DFT results

In2O3 (Ia-3) with I on 4.17% of the O sites (1.9×10²¹ cm⁻³), periodic array of neutral dopants, at the undoped r2SCAN lattice, no spin-orbit coupling | LAK on r²SCAN geometries (remark: the same calculation in HSE06 missed its lab check) | shift of the absorption onset to higher energy on filling the rigid bands of the undoped host with as many electrons 1.680 eV | electron optical mass (pristine host, rigid-band model, same carrier concentration) 0.463 m₀ | bare plasma frequency ωp of the pristine host under rigid-band n-type doping to the same carrier density 2.39 eV